DFT results

Fe4Co3Ni (Pmm2), -1% biaxial strain in the (010) plane
functional: PBEsol
largest Ni–ligand distance in the first coordination shell: 2.548 Å
lattice strain Δd/d0 of the (010) planes: 0.589 %

Pd2CoNiGe2 (P-6m2)
functional: LDA
remark: doubtful: it includes the strain energy of another functional's geometry
formation energy per atom: -0.31 eV atom⁻¹

lanthanum nickel aluminum oxide (La2NiAlO6) (P4/mmm, No. 123)
functional: MACE-MPA-0 (machine-learned potential)
remark: without LO-TO splitting
highest optical phonon frequency at Γ: 591 cm^-1

NaCl-type barium monoxide, at a pressure of 4 GPa
functional: r2SCAN
electron effective mass: 0.47 mₑ
experiment: BaO (phase not stated) at ambient pressure: electron mass 0.86 m_e (500 to 700 K, polaron, Hall mobility)

HfSiC2 (P3m1, No. 156), sheared by +0.75% between the [1-100] and [0001] axes
functional: PET-OMat-S (machine-learned potential)
energy relative to the unstrained structure: 0.078 meV atom⁻¹
shear stress: 0.177 GPa

antiperovskite MnFe3N
functional: revPBE
magnetic moment: 1.96 μB per atom

YLu2F9 (P-3m1), +3% uniaxial strain along [11-20]
functional: SevenNet-l3i5 (machine-learned potential)
energy relative to the unstrained structure: 4.902 meV atom⁻¹
uniaxial stress σ (positive in tension): 3.626 GPa

zirconium titanium tin sulfide (ZrTiSn2S8), free-standing 2D crystal, +1.5% in-plane biaxial strain
functional: MACE-MPA-0 (machine-learned potential)
energy relative to the unstrained structure: 4.589 meV atom⁻¹
mean in-plane 2D stress (positive = tensile): 1.214 N/m

copper aluminum gallium oxide (Cu2AlGaO4) (P-3m1, No. 164)
functional: PBE
cell volume per atom: 10.8 Å^3/atom

Ta4FeTe4Se4 (F-43m, No. 216)
functional: r2SCAN
remark: not the ground state
magnetic moment: 0.32 μB per atom

SbAlP2 (P-4m2, No. 115)
functional: PBE+D3(BJ)
average DOS within approximately ±0.2 eV of the Fermi level: 0.374 states/eV per atom
⟨vF⟩: 5.247 10⁵ m/s

Ta3SbO10 (P4mm), at 9 GPa
functional: PBE
cell volume per atom: 17.8 Å^3/atom